Computed values

Within HSE06 on r²SCAN geometries, F-43m InP containing 6.1×10²⁰ cm⁻³ of Cl_P defects (3.12% of P sites) (periodic array of neutral dopants, at the undoped r2SCAN+rVV10 lattice, site symmetry m, no spin-orbit coupling) (remark: not checked against measurements; the host is distorted throughout the cell; one dopant per cell can't show mixed charge states) is found to have a host-band free-carrier count per dopant of 0.00.

Within LAK on r²SCAN geometries, ZnO (space group P63mc) with 1.39% Be occupancy of the Zn sites (5.9×10²⁰ Be atoms per cm³) (periodically repeated neutral dopants, lattice constants fixed at the undoped r2SCAN values, no SOC) (remark: not checked against measurements) is found to have a host-band free-carrier count per dopant of 0.00.

Within TASK on r²SCAN geometries, Mg-doped 4H-SiC (P6₃mc, 3.0×10²¹ cm⁻³, 6.25% of Si sites substituted) (neutral dopants periodically arranged on quasi-cubic sites (4 C neighbors, symmetry 3m), undoped lattice constants from r2SCAN, SOC omitted) (remark: not checked against measurements; another form is close in energy, and other methods may prefer it; one dopant per cell can't show mixed charge states) is found to have a host-band free-carrier count per dopant of 0.00.

Within r²SCAN, InAs (F-43m) with Ti on 3.12% of the In sites (5.6×10²⁰ cm⁻³) (periodic array of neutral dopants, at the undoped r2SCAN+rVV10 lattice, site symmetry -42m, no spin-orbit coupling) (remark: not checked against measurements; another form is close in energy, and other methods may prefer it; one dopant per cell can't show mixed charge states) is found to have a host-band free-carrier count per dopant of 0.00.